Computed values

amorphous In-Ga-Zn oxide (In:Ga:Zn = 1:3:2), O atom (bonded to 1 Ga and 2 Zn; 2.60 Å from the defect) at interstitial H (charge -1; as a hydroxyl; nearest metals Ga at 2.4 Å, Ga at 2.7 Å, Ga at 2.7 Å, Zn at 2.7 Å and Zn at 2.7 Å) | r²SCAN (remark: not checked against measurements; a learned potential made the glass; metals trap two of the electrons, and in HSE06 such forms are almost never as stable as charge +1; includes a lasting rearrangement of the glass; without the cell's charged background, about 0.2 eV higher per unit of positive charge; with the core hole its sign may differ) | initial-state oxygen 1s core-electron binding energy minus its mean value in the film without defects: -0.31 eV | defect-induced initial-state shift in the O 1s binding energy of the same atom: -0.05 eV
amorphous Ga-Zn oxide (Ga:Zn = 1:5), O atom (bonded to 4 Zn; 2.88 Å from the defect) at an O vacancy holding one H (charge -1; as H on metal; the missing O was bonded to 5 Zn; nearest metals Zn at 2.0 Å, Zn at 2.0 Å, Zn at 2.2 Å, Zn at 2.4 Å and Zn at 2.5 Å) | r²SCAN (remark: not checked against measurements; a learned potential made the glass; it may ionize in a larger cell; metals trap two of the electrons, and in HSE06 such forms are almost never as stable as charge +1; without the cell's charged background, about 0.2 eV higher per unit of positive charge; with the core hole its sign may differ) | initial-state oxygen 1s core-electron binding energy minus its mean value in the film without defects: 0.04 eV | defect-induced initial-state shift in the O 1s binding energy of the same atom: -0.12 eV
a-In-Zn-O (cation ratio In:Zn = 5:1), O atom (bonded to 4 In; 3.04 Å from the defect) at an O vacancy (charge 0; the missing O was bonded to 3 In; nearest metals In at 1.8 Å, In at 1.9 Å, In at 2.2 Å, Zn at 3.4 Å and Zn at 3.5 Å) | r²SCAN (remark: not checked against measurements; a learned potential made the glass; it may ionize in a larger cell; includes a lasting rearrangement of the glass; with the core hole its sign may differ) | initial-state oxygen 1s core-electron binding energy minus its mean value in the film without defects: 0.12 eV | defect-induced initial-state shift in the O 1s binding energy of the same atom: 0.10 eV
a-In-Zn-O (cation ratio In:Zn = 1:2), O atom (bonded to 3 In and 1 Zn; 2.49 Å from the defect) at interstitial H (charge -1; as H on metal; nearest metals Zn at 1.8 Å, In at 1.9 Å, In at 2.3 Å, Zn at 2.8 Å and Zn at 3.2 Å) | r²SCAN (remark: not checked against measurements; a learned potential made the glass; usually not the lowest form at this charge; includes a lasting rearrangement of the glass; without the cell's charged background, about 0.2 eV higher per unit of positive charge; with the core hole its sign may differ) | initial-state oxygen 1s core-electron binding energy minus its mean value in the film without defects: -0.43 eV | defect-induced initial-state shift in the O 1s binding energy of the same atom: -0.02 eV
a-InGaZnO4 (low density, 5.24 g/cc), O atom (bonded to 2 In and 2 Ga; to 2 In and 1 Ga without the defect; 2.93 Å from the defect) at an O vacancy holding two H (charge 0; as two H on metals; the missing O was bonded to 1 In, 1 Ga and 1 Zn; nearest metals Ga at 1.7 Å, Zn at 2.0 Å, In at 2.6 Å, Zn at 3.0 Å and In at 3.6 Å) | r²SCAN (remark: not checked against measurements; a learned potential made the glass; includes a lasting rearrangement of the glass; with the core hole its sign may differ) | initial-state oxygen 1s core-electron binding energy minus its mean value in the film without defects: 0.48 eV | defect-induced initial-state shift in the O 1s binding energy of the same atom: 0.56 eV
non-crystalline In–Ga–Zn oxide with [In]:[Ga]:[Zn] = 3:2:1, O atom (bonded to 1 In and 2 Ga; 3.19 Å from the defect) at an O vacancy holding one H (charge -1; as H on metal; the missing O was bonded to 2 In and 2 Ga; nearest metals Ga at 1.6 Å, In at 2.1 Å, Ga at 2.2 Å, In at 2.8 Å and Zn at 3.4 Å) | r²SCAN (remark: not checked against measurements; a learned potential made the glass; it may ionize in a larger cell; metals trap two of the electrons, and in HSE06 such forms are almost never as stable as charge +1; without the cell's charged background, about 0.2 eV higher per unit of positive charge; with the core hole its sign may differ) | initial-state oxygen 1s core-electron binding energy minus its mean value in the film without defects: 0.33 eV | defect-induced initial-state shift in the O 1s binding energy of the same atom: -0.31 eV
non-crystalline In–Ga–Zn oxide with [In]:[Ga]:[Zn] = 2:1:3, O atom (bonded to 3 In and 1 Zn; 3.11 Å from the defect) at an O vacancy (charge +2; the missing O was bonded to 2 In and 1 Zn; nearest metals Zn at 2.1 Å, In at 2.4 Å, In at 2.8 Å, Zn at 3.1 Å and Zn at 3.1 Å) | r²SCAN (remark: not checked against measurements; a learned potential made the glass; includes a lasting rearrangement of the glass; without the cell's charged background, about 0.2 eV higher per unit of positive charge; with the core hole its sign may differ) | initial-state oxygen 1s core-electron binding energy minus its mean value in the film without defects: 0.26 eV | defect-induced initial-state shift in the O 1s binding energy of the same atom: 0.18 eV
non-crystalline In–Ga–Zn oxide with [In]:[Ga]:[Zn] = 1:4:1, O atom (bonded to 1 In and 2 Ga; 3.49 Å from the defect) at an O vacancy holding one H (charge -1; as H on metal; the missing O was bonded to 2 Ga and 1 Zn; nearest metals Zn at 1.6 Å, Ga at 1.7 Å, Ga at 1.9 Å, Ga at 3.2 Å and Ga at 3.2 Å) | r²SCAN (remark: not checked against measurements; a learned potential made the glass; metals trap two of the electrons, and in HSE06 such forms are almost never as stable as charge +1; without the cell's charged background, about 0.2 eV higher per unit of positive charge; with the core hole its sign may differ) | initial-state oxygen 1s core-electron binding energy minus its mean value in the film without defects: 0.18 eV | defect-induced initial-state shift in the O 1s binding energy of the same atom: -0.42 eV